{"formula": "Ca2VCl6", "sg": "C2/m", "case": "temperature: 300, mass of: V, mass: 24.3", "xc": "Boltzmann equation in r²SCAN+U+rVV10, with V's mass set to 24.3", "remark": "without scattering by spins", "lattice thermal conductivity along the c axis at room temperature (BTE, r2SCAN+U, one element's mass altered) [W/m·K]": 2.23}